Crystal & Case & Theory & Remark & ⁶⁷Zn C_Q [MHz] & EFG asymmetry parameter η \\
\hline
amorphous InGaZnO$_{4}$ & Zn atom (bonded to 4 O and 1 H; to 5 O without the defect; 1.83 Å from the defect) at an O vacancy holding two H (charge +2; as one H on metal and a hydroxyl; the missing O was bonded to 1 In, 1 Ga and 1 Zn; nearest metals Zn at 1.9 Å, Ga at 2.0 Å, In at 2.5 Å, Ga at 2.7 Å and Ga at 3.1 Å) & r2SCAN & such values missed their lab check; a learned potential made the glass & -21.9 & 0.46 \\